Calculated properties

Calculations on W2PtNi in Pmm2 with DFT (PBEsol) yield an electrical resistivity at 300 K of 16.8 μΩ-cm.
With DFT (r2SCAN), we obtain for HfVWSi6 in Fmm2 an electrical resistivity at 300 K of 24.2 μΩ-cm.
With DFT (PBEsol), we obtain for AlB2-type HfB2 in P6/mmm an electrical resistivity at 300 K of 4.7 μΩ-cm. Experimentally, it has a resistivity of 11 μΩ cm.
With DFT (PBEsol), we obtain for cubic TiMoNbIr in F-43m, no. 216 an electrical resistivity at 300 K of 36.1 μΩ-cm.
Calculations on MgScSn2 in P4/mmm with DFT (PBEsol) yield an electrical resistivity at 300 K of 19.7 μΩ-cm.
With DFT (r2SCAN), we obtain for cubic Cu$_{2}$Ag in Fd-3m, no. 227 (in the Cu$_{2}$In lattice) an electrical resistivity at 300 K of 6.6 μΩ-cm.
Calculations on Ta3MoGe2C2 in P3m1 with DFT (r2SCAN) yield an electrical resistivity at 300 K of 33.6 μΩ-cm.
With DFT (PBEsol), we obtain for hexagonal TaRuGe in P-6m2, no. 187 an electrical resistivity at 300 K of 25.2 μΩ-cm.